Calculated properties

ordered Sc$_3$As$_2$Se$_{0.5}$S$_{0.5}$ (C2) / WC / density of states within about 0.4 eV of the Fermi level 0.342 states/eV per atom